Simulation summary

compound & space group & system & method & remark & result \\
\hline
ordered AcOBr$_{0.5}$Cl$_{0.5}$ & P4mm & - & r²SCAN+D3(BJ)-ATM & - & calculated band gap 4.8 eV \\
LuN & Fm-3m & (001) surface, 4.7 Å film & PBE+rVV10L & - & ionization energy 3.1 eV \\
B31 NiSi & - & (001) face, d$_{slab}$ = 8.4 Å & DFT (PBE) & - & density of states within about 0.2 eV of the Fermi level 0.523 states/eV per atom \\
SnSiO4 & I41/amd & (110) surface, 4.6 Å film & revPBE+D3(BJ) & - & ionization energy 7.9 eV \\
wurtzite SnC & P63mc & (11-20) surface, 5.3 Å film, hydrogen-capped & PBE+D3(BJ) & - & ionization energy 4.9 eV \\
CoCu$_3$ & Pm$\bar{3}$m & - & MEAM (force field) & - & longitudinal speed of sound in a polycrystal 5.204 km/s; transverse speed of sound in a polycrystal 2.705 km/s; elastic Debye temperature 396.0 K \\
GeSb$_2$Te$_4$ & R3m & two-dimensional (2D) nanosheet, layer number N = 1 & HSE06 hybrid DFT & - & calculated band gap 0.6 eV \\
B32 NaTl & - & (001) face, d$_{slab}$ = 3.7 Å & DFT (PBE) & doubtful & density of states within about 0.2 eV of the Fermi level 0.528 states/eV per atom \\
rutile MoO$_2$ & - & (001) face, d$_{slab}$ = 6.7 Å & LDA (VWN) & - & density of states within about 0.2 eV of the Fermi level 0.241 states/eV per atom \\
CHfN$_2$Ti$_2$ & P3m1 & neutral vacancy on the Ti sublattice (V$_\text{Ti}$) (next to 6 N), +2.4% biaxial (0001) strain, 24-atom supercell, elemental reference states & PET-MAD-S 1.6 (machine-learned potential) & - & formation energy 4.2 eV \\
C$_5$MoSi$_4$ & P3m1 & - & rVV10 & - & density of states within about 0.4 eV of the Fermi level 0.232 states/eV per atom \\
ordered LiZnAs$_{0.5}$P$_{0.5}$ & P$\bar{4}$m2 & - & PET-OMAD-S (machine-learned potential) & - & bulk modulus 62 GPa \\
C$_2$Fe$_5$Ni & C2 & - & PET-OMat-S (machine-learned potential) & - & formation energy 0.0 eV/atom \\
MoS$_2$Se$_2$V & P$\bar{6}$m2 & - & PBE+D3(BJ) & - & density of states within about 0.4 eV of the Fermi level 0.272 states/eV per atom; spin polarisation near the Fermi level -9.96 %; largest spin moment on one atom 0.749 μB \\
β-F$_2$Sn & P2$_1$2$_1$2$_1$ & (001) face, d$_{slab}$ = 8.2 Å & DFT (PBEsol) & - & electron affinity 2.2 eV \\
Co$_4$Cu$_3$ & P3m1 & - & MACE-MPA-0 (machine-learned potential) & - & formation energy 0.1 eV/atom \\